We ran r²SCAN on AuPd2Ba4 [#122] and found that its principal EFG component V_zz at the Ba site is -3.44 ×10²¹ V/m², its asymmetry parameter of the electric field gradient at Ba is 0.11, its magnitude of C_Q(Ba) is 19.6 MHz, its highest zero-field quadrupole resonance frequency of the Ba nuclei is 9.83 MHz, its principal EFG component V_zz at the Pd site is -5.44 ×10²¹ V/m² and its asymmetry parameter of the electric field gradient at Pd is 0.43.
When Pd15Cu4Ag [P4/mmm] is calculated with r²SCAN, the bare Drude plasma energy is 6.28 eV, the unscreened plasma energy (minimum over polarisation directions) is 6.07 eV, the lowest bulk plasmon energy is 7.56 eV, the −ε_1/ε_2 at 633 nm is 0.70, the fraction of incident sunlight absorbed by an opaque specimen is 27 % and the visible light transmittance of a 10 nm film is 24 %.
When InTiZrN [#164] is calculated with r²SCAN, the formation enthalpy is -1.19 eV atom⁻¹.
When U2CeCs3S6 [#12] is calculated with r²SCAN+rVV10, the density-of-states mass of conduction electrons is 1.1 m₀, the electron effective density of states (Nc) at 300 K is 2.9e+19 per cm³, the energy separation to the next conduction band of the same spin is 0.27 eV, the hole mass is 4.7 m₀, the hole DOS mass m_dh is 9.6 m₀ and the VB effective density of states at 300 K is 7.5e+20 per cm³.
When Au3Ca4Si [#25] is calculated with r²SCAN, the absorption cross section per unit volume of a small sphere in water from 400 to 700 nm is 29 μm²/μm³ and the absorption cross section per unit volume of a small sphere in water from 700 to 1350 nm is 8.6 μm²/μm³.
When PtMn2Zr3 [#123] is calculated with r²SCAN, the elastic shear modulus is 27.7 GPa, the modulus of elasticity is 75.5 GPa, the Poisson's ratio is 0.36, the volumetric mass density is 8.59 g/cm^3, the bulk modulus −V(∂P/∂V) is 90.1 GPa and the elastic anisotropy index Aᵁ is 1.8.
We ran r²SCAN+U on CaMnS2O8 [#164] and found that its ∂E_g/∂p is -35.9 meV/GPa, its computed hydrostatic deformation potential of the gap (dE_g/dlnV) is 2.81 eV, its computed change in the smallest direct energy gap per unit volumetric strain is 2.95 eV, its d ln μ/d ln V of the magnetic moment μ is 0.02 and its bulk modulus −V(∂P/∂V) is 78.3 GPa.
When MgIr6Al5 [Immm] is calculated with r²SCAN, the plasma energy ħω_p is 5.30 eV, the rms electron group velocity at E_F is 11.8 ×10⁵ m/s, the ρ_0λ product is 21.6 ×10⁻¹⁶ Ω m², the minimum plasma frequency is 5.18 eV, the largest principal value of ω_p is 5.38 eV and the resistivity–mean free path product along the best axis is 20.6 ×10⁻¹⁶ Ω m².
When RaCm2F8 [#12] is calculated with r²SCAN, the shortest Cm–F bond length is 2.33 angstrom and the closest Ra–F contact distance is 2.79 angstrom.
We ran r²SCAN on MgAuZnGa [R3m] and found that its N(E_F) is 0.26 per eV per atom.
We ran HSE on CdIn2Se4 [I-42m] and found that its computed VBM–CBM gap is 1.73 eV. In experiments on CdIn2Se4 (α, P-42m), the band gap is 1.55 eV (indirect, photoconductivity).
When C10H20Cl2N4Pd [#14] is calculated with r²SCAN+rVV10, the carbon 2p occupation number per atom is 2.8, the occupied C 2p band center relative to the valence band maximum is -5.79 eV, the chlorine 3p occupation number per atom is 5.5 and the occupied Cl 3p band center relative to the valence band maximum is -2.30 eV.